We ran r2SCAN and r2SCAN+rVV10 on As2O3 (P21, #4) and found that its electronic permittivity is 3.71, its ionic permittivity is 3.41, its refractive index is 1.93, its birefringence is 0.187, its reflectance below the gap is 0.100 and its electronic polarisability is 9.03 Å³ per formula unit. When As2O3 (claudetite, P21/c) is measured, the size of the birefringence is 0.14 (greatest minus least index). When As2O3 (phase not stated) is measured, the refractive index is 1.755 (at 589 nm, cation coordination 3, mean if anisotropic).